Relaxed structures from a DFT study of interstitial O near the interface of GeO2 on Ge(001)

They can include metastable forms and reference structures, such as a clean host or a free molecule. Learned potentials proposed many of the starting structures, and made any amorphous part.

A periodic cell (Ge124H6O64, charge -2), relaxed in r2SCAN:
194
Lattice="11.3532 0 0 0 11.3532 0 0.4811 -0.3806 28.5721" pbc="T T T"
H 4.372 9.31 0.058
O 5.008 4.872 0.158
O 5.893 0.366 0.472
O 8.629 8.261 0.792
O 3.182 2.83 0.858
H 11.157 5.402 1
Ge 7.204 1.296 1.236
Ge 2.037 7.432 1.232
Ge 9.825 9.467 1.372
Ge 1.97 1.659 1.451
Ge 4.297 4.039 1.546
Ge 10.179 4.349 1.518
Ge 3.865 9.174 1.477
Ge 7.456 7.138 1.583
Ge 0.223 8.353 2.693
Ge 3.041 11.168 2.711
Ge 8.615 11.19 2.657
Ge 5.926 2.732 2.799
Ge 0.18 2.756 2.773
Ge 2.942 5.647 2.753
Ge 5.746 8.356 2.843
Ge 8.722 5.601 2.988
Ge 10.076 1.262 4.109
Ge 4.486 1.239 4.167
Ge 1.554 4.202 4.213
Ge 1.534 9.859 4.174
Ge 7.195 9.853 4.18
Ge 7.265 4.142 4.291
Ge 4.409 6.911 4.282
Ge 10.205 7.016 4.282
Ge 3.022 2.717 5.554
Ge 8.71 2.687 5.622
Ge 2.977 8.415 5.611
Ge 8.679 8.447 5.593
Ge 0.116 11.243 5.613
Ge 5.82 5.522 5.713
Ge 0.192 5.568 5.718
Ge 5.854 11.243 5.679
Ge 1.57 1.323 7.004
Ge 7.271 7.009 7.04
Ge 7.283 1.304 7.085
Ge 4.398 4.092 7.093
Ge 10.1 4.124 7.076
Ge 1.607 6.999 7.104
Ge 4.407 9.813 7.059
Ge 10.068 9.84 7.077
Ge 2.98 -0.1 8.445
Ge 8.674 -0.105 8.533
Ge 0.176 2.718 8.491
Ge 5.848 2.705 8.506
Ge 3.008 5.552 8.521
Ge 8.671 5.573 8.461
Ge 0.147 8.407 8.49
Ge 5.84 8.403 8.49
Ge 4.397 1.289 9.905
Ge 10.107 1.318 9.945
Ge 1.572 4.135 9.947
Ge 7.254 4.176 9.898
Ge 4.445 6.97 9.938
Ge 10.081 6.975 9.916
Ge 1.585 9.83 9.889
Ge 7.243 9.822 9.948
Ge 11.531 -0.135 11.334
Ge 8.686 2.798 11.324
Ge 3.007 8.413 11.32
Ge 5.784 -0.121 11.355
Ge 3.018 2.719 11.358
Ge 5.849 5.546 11.376
Ge 11.498 5.567 11.356
Ge 8.658 8.376 11.358
Ge 7.184 1.414 12.677
Ge 1.59 6.997 12.746
Ge 10.119 9.786 12.749
Ge 1.611 1.263 12.759
Ge 4.417 4.146 12.82
Ge 10.077 4.19 12.828
Ge 7.25 6.957 12.825
Ge 4.399 9.789 12.818
Ge 8.621 -0.047 13.946
Ge 11.56 2.716 14.126
Ge 3.001 5.604 14.206
Ge 11.541 8.354 14.225
Ge 2.974 -0.163 14.259
Ge 5.821 2.744 14.279
Ge 8.674 5.618 14.326
Ge 5.798 8.345 14.256
Ge 10.075 1.256 15.39
Ge 7.311 9.881 15.408
Ge 1.575 4.155 15.569
Ge 4.435 1.202 15.672
Ge 1.565 9.768 15.732
Ge 7.214 4.209 15.752
Ge 4.32 7 15.789
Ge 10.134 7.024 15.786
Ge 9.184 9.099 16.733
Ge 8.905 2.816 16.818
Ge 10.974 10.834 16.756
Ge 3.203 2.919 16.938
Ge 11.311 5.259 17.044
Ge 5.947 11.123 16.953
Ge 5.569 5.399 17.222
O 10.069 4.037 17.279
Ge 2.908 8.395 17.323
O 4.572 3.942 17.37
H 6.789 0.682 17.84
O 11.059 0.196 18.383
O 8.543 2.018 18.359
H 0.527 5.408 18.433
O 1.98 7.287 18.416
O 8.732 9.566 18.364
O 2.449 2.516 18.486
Ge 4.651 9.704 18.459
O 7.986 7.11 18.756
O 5.583 5.962 18.922
O 10.599 7.449 19.25
O 3.947 11.092 19.32
O 6.969 3.922 19.488
O 1.268 9.592 19.516
O 5.466 8.654 19.578
Ge 0.877 7.892 19.691
Ge 9.092 8.4 19.69
Ge 8.377 2.943 19.837
Ge 6.652 7.36 19.895
Ge 11.275 10.681 19.898
Ge 2.752 3.09 20.12
O 9.87 3.797 20.111
O 3.94 4.351 20.172
Ge 5.652 4.641 20.467
O 10.063 9.693 20.62
O 1.307 3.871 20.695
Ge 4.025 0.269 20.973
O 0.535 0.548 20.987
O 7.858 8.232 20.954
O 3.098 1.728 21.142
O 8.088 1.921 21.219
O 6.09 6.208 21.287
O 5.685 0.633 21.386
Ge 11.063 3.788 21.375
O 1.216 7.415 21.352
O 5.845 3.592 21.928
Ge 6.538 2.014 22.043
O 3.447 10.374 22.031
O 10.816 5.283 22.213
O 5.489 8.433 22.366
Ge 11.523 0.951 22.637
O 10.79 2.539 22.56
Ge 11.723 6.68 22.703
Ge 6.048 6.957 23.205
Ge 4.405 9.502 23.214
O 10.467 -0.247 23.307
O 7.683 6.251 23.483
O 10.405 7.535 23.53
O 4.522 6.036 23.64
O 1.559 1.043 23.698
O 6.829 1.7 23.735
O 3.541 3.035 23.694
H 3.842 3.939 23.866
O 1.631 6.281 23.856
O 3.183 8.627 24.119
O 5.072 10.742 24.268
Ge 9.144 6.654 24.409
Ge 3.183 6.906 24.414
O 7.972 10.509 24.41
Ge 6.578 0.199 24.568
Ge 2.213 2.387 24.595
Ge 9.581 -0.228 24.813
O 0.98 3.598 24.843
O 5.941 7.94 24.783
O 9.951 5.218 25.06
H 9.554 1.135 25.476
O 8.605 7.563 25.824
Ge 11.2 4.359 25.913
O 10.202 9.878 25.872
O 2.863 1.714 26.085
O 3.118 6.6 26.163
Ge 6.917 7.874 26.19
O 6.474 0.69 26.26
O 1.57 10.467 26.333
O 10.403 3.037 26.777
O 0.592 7.864 26.773
Ge 11.543 9.553 26.898
Ge 2.642 0.288 27.04
O 6.305 6.528 27.141
O 0.768 5.206 27.16
O 6.672 9.317 27.174
Ge 1.767 6.662 27.298
Ge 5.905 10.878 27.412
O 4.147 10.841 27.454
O 8.096 4.322 27.652
Ge 9.363 3.22 28.184
Ge 6.933 5.447 28.352
O 1.775 0.716 28.506
O 8.635 1.631 28.491
O 11.065 9.883 28.56

A periodic cell (Ge124H6O64), relaxed in r2SCAN:
194
Lattice="11.3532 0 0 0 11.3532 0 0.4811 -0.3806 28.5721" pbc="T T T"
O 5 4.815 0.118
H 4.34 9.286 0.06
O 5.817 0.489 0.561
O 3.156 2.812 0.832
O 8.579 8.239 0.787
H 11.148 5.405 1
Ge 7.205 1.343 1.292
Ge 2.031 7.423 1.284
Ge 9.763 9.476 1.321
Ge 1.961 1.641 1.458
Ge 4.276 4.015 1.521
Ge 10.176 4.346 1.517
Ge 3.857 9.164 1.487
Ge 7.441 7.116 1.626
Ge 0.195 8.385 2.655
Ge 3.047 11.167 2.713
Ge 8.601 11.187 2.656
Ge 0.172 2.746 2.763
Ge 5.912 2.763 2.821
Ge 2.942 5.625 2.753
Ge 5.733 8.349 2.852
Ge 8.731 5.591 2.998
Ge 10.07 1.254 4.096
Ge 4.488 1.24 4.162
Ge 1.549 4.19 4.199
Ge 7.185 9.85 4.173
Ge 1.521 9.864 4.153
Ge 7.265 4.153 4.298
Ge 4.4 6.899 4.277
Ge 10.207 7.031 4.256
Ge 3.022 2.713 5.535
Ge 8.708 2.682 5.602
Ge 2.964 8.411 5.585
Ge 8.678 8.445 5.567
Ge 0.114 11.242 5.594
Ge 5.824 5.529 5.702
Ge 0.195 5.575 5.686
Ge 5.853 11.243 5.666
Ge 1.572 1.319 6.974
Ge 10.104 4.125 7.036
Ge 7.274 7.013 7.013
Ge 4.401 9.81 7.028
Ge 10.07 9.829 7.045
Ge 7.289 1.298 7.061
Ge 4.412 4.086 7.059
Ge 1.608 6.992 7.075
Ge 2.98 -0.101 8.41
Ge 0.185 2.719 8.446
Ge 8.672 5.568 8.416
Ge 5.852 2.696 8.472
Ge 3.03 5.551 8.467
Ge 0.149 8.399 8.455
Ge 5.845 8.407 8.45
Ge 8.682 11.238 8.492
Ge 7.269 4.162 9.849
Ge 1.591 9.823 9.845
Ge 4.399 1.286 9.867
Ge 10.128 1.298 9.886
Ge 1.609 4.127 9.874
Ge 4.455 6.972 9.885
Ge 10.078 6.965 9.866
Ge 7.243 9.827 9.903
Ge 0.197 -0.141 11.29
Ge 5.782 -0.124 11.31
Ge 3.024 2.714 11.319
Ge 8.707 2.766 11.251
Ge 5.853 5.536 11.305
Ge 11.541 5.558 11.252
Ge 3.028 8.424 11.267
Ge 8.661 8.383 11.301
Ge 7.19 1.407 12.614
Ge 1.594 7.005 12.649
Ge 1.638 1.239 12.728
Ge 10.178 4.127 12.683
Ge 7.246 6.951 12.732
Ge 10.123 9.791 12.691
Ge 4.422 4.158 12.762
Ge 4.397 9.799 12.793
Ge 8.613 -0.053 13.893
Ge 11.585 2.66 14.099
Ge 2.96 5.604 14.114
Ge 8.78 5.579 14.054
Ge 11.579 8.368 14.143
Ge 5.824 2.734 14.204
Ge 5.793 8.331 14.195
Ge 2.998 -0.142 14.281
Ge 7.31 9.851 15.34
Ge 10.077 1.192 15.373
Ge 1.633 4.114 15.512
Ge 7.451 4.12 15.463
Ge 10.176 6.931 15.564
Ge 4.496 1.23 15.689
Ge 4.179 7.08 15.677
Ge 1.534 9.782 15.736
O 7.006 5.401 16.637
Ge 9.148 8.9 16.592
Ge 10.876 10.738 16.744
Ge 8.99 2.814 16.79
Ge 3.325 3.012 16.941
Ge 11.348 5.237 16.912
Ge 6.01 11.102 16.938
Ge 5.384 5.679 17.231
O 10.181 3.983 17.329
Ge 2.884 8.443 17.341
O 4.696 4.057 17.392
H 6.895 0.603 17.844
O 8.318 8.711 18.168
O 10.833 0.207 18.339
O 8.351 2.229 18.341
H 0.554 5.616 18.263
O 2.504 2.629 18.467
Ge 4.639 9.781 18.473
O 2.015 7.411 18.58
O 5.586 6.463 18.797
O 3.886 -0.163 19.253
O 10.582 7.48 19.406
O 6.938 4.193 19.732
Ge 9.118 8.431 19.692
O 1.057 9.703 19.653
Ge 8.325 3.108 19.846
Ge 0.882 7.973 19.811
O 5.454 8.985 19.855
Ge 11.075 10.813 19.893
Ge 2.736 3.11 20.13
O 9.846 3.907 20.099
Ge 6.174 7.42 20.148
O 4.015 4.303 20.235
O 9.655 9.924 20.446
O 7.877 7.589 20.571
O 1.304 3.933 20.674
Ge 4.004 0.302 20.927
Ge 5.623 4.524 20.855
O 11.602 0.697 20.971
O 3.001 1.709 21.131
O 8.085 1.98 21.159
O 5.67 0.679 21.317
Ge 11.053 3.894 21.355
O 5.769 6.203 21.416
O 1.205 7.56 21.478
O 3.484 10.322 21.915
Ge 6.619 1.909 22.109
O 5.874 3.488 22.237
O 10.822 5.409 22.15
O 5.641 8.446 22.504
O 10.734 2.708 22.587
Ge 11.305 1.064 22.656
Ge 11.714 6.741 22.795
O 10.136 -0.068 23.233
Ge 4.406 9.534 23.171
O 7.663 6.352 23.629
Ge 6.046 7.074 23.589
O 10.364 7.583 23.577
O 1.357 0.986 23.693
O 7.044 1.502 23.733
O 3.432 2.905 23.675
O 4.563 6.112 23.895
O 1.622 6.308 23.929
H 3.901 3.648 24.073
O 3.194 8.65 24.062
O 5.041 10.825 24.162
Ge 3.141 6.968 24.537
Ge 6.589 0.089 24.641
Ge 2.111 2.272 24.614
Ge 9.17 6.705 24.552
O 7.939 10.331 24.587
Ge 9.542 -0.312 24.87
O 0.961 3.558 24.859
O 5.969 8.133 25.03
O 10.02 5.259 25.077
O 10.444 9.741 25.585
H 9.52 0.959 25.693
Ge 11.214 4.33 25.958
O 8.652 7.593 25.978
O 2.778 1.57 26.069
O 6.436 0.667 26.287
O 3.072 6.754 26.274
Ge 6.989 7.955 26.417
O 1.665 10.232 26.454
O 10.365 3.02 26.773
Ge 11.515 9.462 26.907
O 11.798 7.747 26.961
Ge 2.631 0.175 27.09
O 0.848 5.117 27.184
O 6.316 6.565 27.23
Ge 1.73 6.634 27.425
O 6.809 9.396 27.394
O 4.172 10.789 27.463
Ge 5.915 10.913 27.525
O 8.106 4.355 27.641
Ge 9.343 3.224 28.196
Ge 6.924 5.417 28.408
O 10.806 9.947 28.437
O 1.758 0.639 28.532
O 8.588 1.65 28.498

A periodic cell (Ge124H6O64), relaxed in r2SCAN:
194
Lattice="11.3532 0 0 0 11.3532 0 0.4811 -0.3806 28.5721" pbc="T T T"
O 4.986 4.83 0.105
H 4.333 9.296 0.069
O 5.865 0.418 0.506
O 3.139 2.82 0.825
O 8.564 8.26 0.78
H 11.119 5.425 1.006
Ge 7.2 1.329 1.264
Ge 2.036 7.439 1.298
Ge 9.755 9.486 1.321
Ge 1.947 1.651 1.462
Ge 4.264 4.024 1.507
Ge 10.152 4.363 1.526
Ge 3.849 9.186 1.496
Ge 7.412 7.132 1.588
Ge 0.18 8.389 2.654
Ge 3.025 11.18 2.726
Ge 8.592 11.195 2.657
Ge 0.153 2.76 2.761
Ge 5.893 2.752 2.794
Ge 2.934 5.63 2.753
Ge 5.719 8.357 2.85
Ge 8.688 5.608 2.986
Ge 10.051 1.268 4.097
Ge 4.468 1.253 4.164
Ge 1.529 4.202 4.199
Ge 10.175 7.042 4.25
Ge 1.496 9.871 4.157
Ge 7.168 9.861 4.172
Ge 7.231 4.154 4.283
Ge 4.383 6.909 4.277
Ge 2.998 2.726 5.54
Ge 8.679 2.695 5.597
Ge 2.94 8.418 5.585
Ge 8.653 8.457 5.573
Ge 11.441 11.253 5.596
Ge 5.794 5.53 5.7
Ge 0.164 5.587 5.682
Ge 5.831 11.252 5.665
Ge 1.543 1.331 6.976
Ge 10.069 4.139 7.034
Ge 7.244 7.018 7.009
Ge 4.374 9.821 7.026
Ge 7.26 1.314 7.062
Ge 4.374 4.103 7.072
Ge 1.575 7.006 7.076
Ge 10.041 9.848 7.053
Ge 2.949 -0.093 8.409
Ge 0.147 2.732 8.444
Ge 8.638 5.581 8.421
Ge 5.811 8.41 8.445
Ge 8.65 -0.095 8.502
Ge 5.821 2.712 8.476
Ge 2.982 5.565 8.485
Ge 11.472 8.415 8.46
Ge 4.362 1.3 9.86
Ge 10.092 1.327 9.898
Ge 1.545 4.143 9.893
Ge 7.231 4.18 9.86
Ge 4.415 6.99 9.895
Ge 10.041 6.982 9.869
Ge 1.559 9.839 9.854
Ge 7.209 9.829 9.896
Ge 5.742 -0.122 11.29
Ge 11.516 -0.117 11.294
Ge 2.976 2.723 11.309
Ge 8.67 2.794 11.274
Ge 5.813 5.556 11.316
Ge 11.466 5.571 11.283
Ge 2.985 8.437 11.285
Ge 8.631 8.4 11.306
Ge 7.158 1.388 12.588
Ge 1.592 1.266 12.74
Ge 4.365 4.163 12.749
Ge 1.539 7.013 12.661
Ge 7.207 6.981 12.742
Ge 10.093 9.817 12.698
Ge 10.087 4.174 12.758
Ge 4.357 9.834 12.792
Ge 8.586 -0.036 13.906
Ge 5.782 2.715 14.14
Ge 11.545 2.7 14.115
Ge 2.908 5.609 14.118
Ge 8.674 5.63 14.168
Ge 5.759 8.372 14.182
Ge 11.542 8.4 14.156
Ge 2.956 -0.117 14.29
Ge 10.027 1.252 15.378
Ge 7.29 9.866 15.359
Ge 7.225 4.167 15.494
Ge 1.585 4.131 15.561
Ge 4.216 7.038 15.647
Ge 10.144 7.001 15.62
Ge 4.461 1.266 15.683
Ge 1.529 9.782 15.755
Ge 9.133 8.98 16.665
Ge 8.865 2.882 16.756
Ge 5.606 5.429 16.803
Ge 10.881 10.807 16.763
Ge 5.978 -0.217 16.921
Ge 11.285 5.276 16.945
Ge 3.303 3.04 16.986
O 9.945 4.17 17.257
Ge 2.906 8.393 17.348
O 4.58 4.172 17.505
H 6.849 0.637 17.841
O 6.46 6.364 18.138
O 8.398 2.183 18.319
H 0.448 5.569 18.336
O 8.333 8.863 18.261
O 10.934 0.276 18.358
O 2.554 2.649 18.544
Ge 4.636 9.796 18.455
O 1.984 7.377 18.561
O 3.884 -0.136 19.227
O 5.658 6.351 19.355
O 10.555 7.54 19.442
O 1.118 9.695 19.624
O 7.167 4.214 19.724
Ge 8.478 3.047 19.833
Ge 0.88 7.974 19.806
Ge 9.141 8.556 19.771
O 5.497 9.076 19.838
Ge 11.192 10.864 19.9
O 10.069 3.726 20.034
Ge 2.874 3.158 20.19
O 4.125 4.373 20.283
O 9.759 10.032 20.492
Ge 6.196 7.663 20.602
O 1.461 3.965 20.807
Ge 5.794 4.593 20.752
O 7.938 7.809 20.776
Ge 4.096 0.306 20.897
O 0.436 0.703 20.995
O 8.204 1.922 21.141
O 3.172 1.749 21.174
O 5.782 0.608 21.278
Ge 11.173 3.853 21.376
O 1.212 7.552 21.471
O 6.002 6.131 21.683
O 3.564 10.307 21.868
Ge 6.702 1.889 22.041
O 5.967 3.458 22.098
O 10.835 5.38 22.115
O 5.674 8.337 22.377
O 10.839 2.683 22.622
Ge 11.444 1.05 22.676
Ge 11.72 6.716 22.778
Ge 4.473 9.495 23.109
O 10.286 -0.105 23.232
Ge 6.081 6.824 23.505
O 10.371 7.545 23.567
O 1.493 0.987 23.715
O 7.078 1.506 23.69
O 7.727 6.177 23.703
O 3.556 2.925 23.75
O 4.533 6.003 23.911
O 1.627 6.3 23.925
H 3.899 3.779 24.044
O 3.268 8.591 23.969
O 5.148 10.733 24.118
Ge 3.155 6.935 24.525
O 8.017 10.336 24.526
Ge 6.664 0.085 24.593
Ge 2.211 2.289 24.645
Ge 9.214 6.649 24.572
Ge 9.622 -0.33 24.844
O 6.02 8.034 24.845
O 1.036 3.55 24.89
O 10.115 5.249 25.113
O 10.464 9.703 25.591
H 9.594 0.946 25.662
Ge 11.29 4.311 25.996
O 8.661 7.574 25.96
O 2.828 1.572 26.113
O 6.464 0.645 26.239
O 3.085 6.811 26.269
Ge 6.968 7.902 26.298
O 1.674 10.224 26.455
O 10.413 3.017 26.805
Ge 11.529 9.451 26.923
O 11.804 7.736 27.008
Ge 2.643 0.162 27.1
O 6.294 6.515 27.122
O 0.928 5.103 27.215
O 6.745 9.338 27.265
Ge 1.766 6.646 27.444
O 4.186 10.771 27.443
Ge 5.927 10.883 27.465
O 8.103 4.347 27.624
Ge 9.344 3.23 28.195
Ge 6.908 5.426 28.353
O 10.805 9.957 28.44
O 1.764 0.608 28.544
O 8.593 1.652 28.486

A periodic cell (Ge124H6O64, charge +1, net moment 1 μB), relaxed in r2SCAN:
194
Lattice="11.3532 0 0 0 11.3532 0 0.4811 -0.3806 28.5721" pbc="T T T"
O 4.997 4.827 0.111
H 4.362 9.27 0.055
O 5.885 0.388 0.516
O 3.152 2.824 0.834
O 8.575 8.268 0.778
H 11.14 5.415 0.986
Ge 7.21 1.323 1.249
Ge 2.042 7.419 1.266
Ge 9.772 9.488 1.308
Ge 1.949 1.655 1.444
Ge 4.279 4.024 1.51
Ge 10.164 4.356 1.495
Ge 3.857 9.17 1.476
Ge 7.423 7.132 1.568
Ge 0.201 8.381 2.645
Ge 3.038 11.173 2.701
Ge 8.613 11.201 2.658
Ge 5.913 2.747 2.798
Ge 0.162 2.766 2.757
Ge 2.947 5.638 2.758
Ge 5.733 8.36 2.843
Ge 8.707 5.604 2.965
Ge 4.48 1.247 4.145
Ge 10.072 1.27 4.094
Ge 1.516 9.87 4.142
Ge 1.546 4.203 4.189
Ge 10.19 7.036 4.23
Ge 7.186 9.862 4.157
Ge 7.257 4.156 4.271
Ge 4.407 6.912 4.274
Ge 3.018 2.726 5.54
Ge 8.704 2.698 5.603
Ge 2.962 8.425 5.588
Ge 8.675 8.456 5.57
Ge 0.115 11.253 5.597
Ge 5.825 5.535 5.7
Ge 0.185 5.593 5.682
Ge 5.848 11.252 5.664
Ge 1.568 1.332 6.975
Ge 10.099 4.143 7.032
Ge 7.271 7.024 7.012
Ge 4.396 9.826 7.026
Ge 10.064 9.846 7.044
Ge 7.28 1.315 7.055
Ge 4.407 4.103 7.06
Ge 1.598 7.011 7.07
Ge 2.977 -0.083 8.425
Ge 8.672 5.587 8.433
Ge 8.674 -0.097 8.503
Ge 0.179 2.736 8.456
Ge 5.847 2.715 8.486
Ge 3.02 5.571 8.479
Ge 0.143 8.42 8.47
Ge 5.84 8.422 8.46
Ge 4.393 1.307 9.878
Ge 10.116 1.323 9.894
Ge 1.597 4.15 9.884
Ge 7.261 4.185 9.86
Ge 4.444 6.996 9.894
Ge 10.075 6.986 9.88
Ge 1.587 9.844 9.856
Ge 7.231 9.848 9.911
Ge 0.189 -0.114 11.306
Ge 5.775 -0.1 11.338
Ge 3.016 2.741 11.338
Ge 8.698 2.792 11.276
Ge 5.844 5.564 11.327
Ge 11.538 5.583 11.287
Ge 3.021 8.447 11.296
Ge 8.649 8.402 11.32
Ge 7.178 1.438 12.637
Ge 1.63 1.268 12.74
Ge 10.16 4.16 12.715
Ge 1.599 7.025 12.685
Ge 10.116 9.811 12.695
Ge 4.41 4.187 12.78
Ge 7.232 6.981 12.757
Ge 4.388 9.825 12.82
Ge 8.608 -0.033 13.904
Ge 11.585 2.696 14.127
Ge 8.759 5.61 14.104
Ge 5.81 2.774 14.233
Ge 2.969 5.631 14.173
Ge 5.781 8.354 14.239
Ge 11.565 8.396 14.161
Ge 2.985 -0.104 14.307
Ge 10.066 1.226 15.371
Ge 7.301 9.886 15.359
Ge 7.397 4.186 15.525
Ge 1.622 4.147 15.556
Ge 10.162 6.975 15.594
Ge 4.481 1.277 15.712
Ge 1.503 9.825 15.74
Ge 4.185 7.109 15.753
Ge 9.128 8.942 16.637
O 6.982 5.468 16.709
Ge 8.955 2.833 16.782
Ge 10.856 10.788 16.771
Ge 5.987 -0.22 16.948
Ge 3.322 3.059 17
Ge 11.32 5.268 16.953
O 10.13 4.023 17.308
Ge 2.829 8.477 17.344
O 4.694 4.11 17.424
Ge 5.382 5.745 17.382
H 6.86 0.618 17.878
O 8.281 8.73 18.195
O 8.38 2.183 18.327
H 0.493 5.607 18.327
O 10.875 0.262 18.356
O 2.507 2.667 18.521
Ge 4.591 9.81 18.45
O 1.952 7.428 18.554
O 5.6 6.401 19.015
O 3.857 -0.123 19.227
O 10.528 7.514 19.437
O 7.019 4.15 19.729
Ge 9.076 8.484 19.73
O 1.04 9.709 19.665
Ge 8.392 3.045 19.843
Ge 0.841 7.982 19.816
O 5.414 9.026 19.82
Ge 11.082 10.847 19.906
O 9.94 3.798 20.074
Ge 2.779 3.113 20.191
O 4.072 4.295 20.264
Ge 6.116 7.506 20.337
O 9.635 9.992 20.436
O 7.841 7.693 20.657
O 1.367 3.937 20.778
Ge 5.701 4.471 20.841
Ge 4.029 0.285 20.912
O 11.635 0.715 20.99
O 8.145 1.902 21.138
O 3.054 1.701 21.169
O 5.711 0.616 21.276
Ge 11.087 3.859 21.385
O 5.888 6.11 21.526
O 1.199 7.532 21.463
O 3.509 10.279 21.867
Ge 6.672 1.833 22.077
O 10.796 5.391 22.125
O 5.931 3.41 22.208
O 5.617 8.315 22.34
O 10.749 2.692 22.632
Ge 11.335 1.051 22.682
Ge 11.697 6.718 22.777
Ge 4.439 9.453 23.089
O 10.182 -0.108 23.24
Ge 6.039 6.881 23.433
O 10.342 7.559 23.547
O 7.682 6.215 23.596
O 1.396 0.974 23.705
O 7.095 1.422 23.7
O 3.478 2.903 23.679
O 4.52 6 23.84
O 1.594 6.285 23.924
H 3.894 3.698 24.036
O 3.224 8.577 23.974
O 5.103 10.716 24.09
Ge 9.162 6.649 24.511
Ge 3.142 6.909 24.492
Ge 6.624 0.017 24.604
Ge 2.154 2.27 24.608
O 7.973 10.262 24.579
O 5.967 8.026 24.835
O 1.005 3.554 24.861
Ge 9.569 10.985 24.867
O 10.055 5.241 25.066
O 10.465 9.682 25.584
H 9.53 0.898 25.7
Ge 11.243 4.316 25.947
O 8.614 7.548 25.918
O 2.817 1.563 26.065
O 6.418 0.617 26.236
O 3.08 6.754 26.24
Ge 6.928 7.892 26.272
O 1.677 10.226 26.456
O 10.385 3.011 26.764
Ge 11.533 9.45 26.913
O 0.457 7.738 27.021
Ge 2.628 0.181 27.088
O 6.268 6.508 27.116
O 0.871 5.101 27.183
O 6.702 9.314 27.266
Ge 1.755 6.615 27.404
O 4.159 10.807 27.517
Ge 5.904 10.867 27.478
O 8.103 4.35 27.615
Ge 9.343 3.224 28.167
Ge 6.909 5.43 28.335
O 10.814 9.963 28.433
O 1.741 0.662 28.52
O 8.586 1.65 28.468
